Simulation summary

[transition-state theory on r²SCAN+rVV10] amorphous Si₃N₄, surface groups: 4.3 NH₂/nm² + 4.3 NH/nm², reaction WF6 → WF5* + F* at a full inhibitor layer of acetylacetone (enol) (bound by Hacac + NH2* → C5H7O2* + NH3; 3.4 per nm²), 1.16 nm² cell, gas at 10 Pa (remark: not checked against measurements; from a constrained structure, not a true saddle; its edge-sharing tetrahedra may be unusually reactive; one patch of a glass that a learned potential made; the slab has a lower form; with estimated vibrations): Arrhenius activation energy at 400 °C, relative to the adsorbed state = 1.39 eV, base-10 logarithm of the Arrhenius A factor for reaction from the adsorbed precursor state in s⁻¹ at 400 °C = 12.7, log10 of the rate constant from the adsorbed state in s⁻¹ at 400 °C = 2.2, log10(k_rev/s⁻¹) at 400 °C = 6.2, log10 of the forward rate per site in s⁻¹ at 400 °C, ignoring the reverse reaction = -7.8
[transition-state theory on ωB97M-V//r²SCAN+rVV10] methylated amorphous SiO2 (a model of SiOCH), with 2.8 Si-CH3 and 1.4 OH per nm², carrying the product of O-H* + Ru(EtCp)2 → O-Ru(EtCp)* + EtCpH, reaction Ru(EtCp)* + H2 → RuH(EtCp)* + H* (with that H on an atom that held the fragment), 1.45 nm² cell, gas at 10 Pa (remark: not checked against measurements; one patch of a glass that a learned potential made; the precursor's own reaction is doubtful; the slab may have a lower form): Arrhenius activation energy at 250 °C, relative to the adsorbed state = 0.95 eV, log10 of the rate constant from the adsorbed state in s⁻¹ at 250 °C = 4.0, log10(k_rev/s⁻¹) at 250 °C = 12.1, log10 of the forward rate per site in s⁻¹ at 250 °C, ignoring the reverse reaction = -2.3
[transition-state theory on rev-vdW-DF2//r²SCAN+rVV10] pristine W(110), reaction [C7H7N]H* + Hf(NMe2)4 → [C7H7N]Hf(NMe2)3* + HNMe2 (Hf(NMe2)4 = tetrakis(dimethylamido)hafnium) at a full inhibitor layer of p-toluidine (bound by toluidine → C7H8N* + ½ H2; 2.0 per nm²), 1.48 nm² cell, gas at 10 Pa (remark: not checked against measurements; with estimated vibrations): Arrhenius activation energy at 250 °C, relative to the adsorbed state = 0.48 eV, log10 of the rate constant from the adsorbed state in s⁻¹ at 250 °C = 3.8, log10(k_rev/s⁻¹) at 250 °C = 8.7, decadic logarithm of the reaction probability per incident molecule at 250 °C = -8.4
[transition-state theory on rev-vdW-DF2//r²SCAN+rVV10] pristine Ru(0001), reaction [C2H2O2]H* + RuO4 → [C2H2O2]ORuO2(OH)* at a full inhibitor layer of acetic acid (bound by AcOH → C2H3O2* + ½ H2; 7.6 per nm²), 1.57 nm² cell, gas at 10 Pa (remark: not checked against measurements; each molecule is taken to wait as the bound ion; from a constrained structure, not a true saddle; the adsorbed precursor is ionized, so this holds only at about one per cell; with estimated vibrations): Arrhenius activation energy at 250 °C, relative to the adsorbed state = 1.32 eV, log10 of the rate constant from the adsorbed state in s⁻¹ at 250 °C = -1.4, log10 of the forward rate per site in s⁻¹ at 250 °C, ignoring the reverse reaction = -3.6
[transition-state theory on HSE06-D3(BJ)//r²SCAN+rVV10] amorphous Al₂O₃ film surface with an areal OH density of 7.2/nm², reaction [C11H19O2]* + Mo(CO)6 → [C11H19O2]Mo(CO)5* + CO at a full inhibitor layer of 2,2,6,6-tetramethyl-3,5-heptanedione (enol) (bound by Hthd + OH* → C11H19O2* + H2O; 1.8 per nm²), 1.11 nm² cell, gas at 10 Pa (remark: not checked against measurements; one patch of a glass that a learned potential made; the slab has a lower form; with estimated vibrations): Arrhenius activation energy at 250 °C, relative to the adsorbed state = 2.04 eV, log10 of the rate constant from the adsorbed state in s⁻¹ at 250 °C = -7.4, log10(k_rev/s⁻¹) at 250 °C = 6.7, decadic logarithm of the reaction probability per incident molecule at 250 °C = -20.7